First-principles data

formula, system, functional, remark, result
Si dangling bond (backed by two Si and one Ge) with added OH near the interface of SiO2 on Si0.5Ge0.5(001) strained to Si, 0.8 angstroms inside the Si0.5Ge0.5 from interface 2, hybrid DFT (HSE06), "one site in one model; the site was built around H, so may be tight; a lower structure may be missing; its depth differs with its charge; not checked against measurements", "passivation ΔE referenced to molecular O2 and H2, midgap Fermi level of Si0.5Ge0.5, negative if exothermic -4.05 eV; reaction energy of passivation by H2O with 1/2 H2 released (negative if exothermic), EF at mid-gap of Si0.5Ge0.5 -1.43 eV"
N dangling bond (backed by three Ga) with added OH near the interface of Si3N4 on the polar faces of GaN, "interface 2 (Si3N4 on N-polar GaN(000-1)), 1.0 Å into the GaN", HISS, "one site in one model; the site was built around H, so may be tight; a lower structure may be missing; a nearby site is lower; a lower state of another sort isn't counted; its depth differs with its charge; not checked against measurements", "passivation ΔE referenced to molecular O2 and H2, midgap Fermi level of GaN, negative if exothermic -1.52 eV; reaction energy of passivation by H2O with 1/2 H2 released (negative if exothermic), EF at mid-gap of GaN 1.24 eV"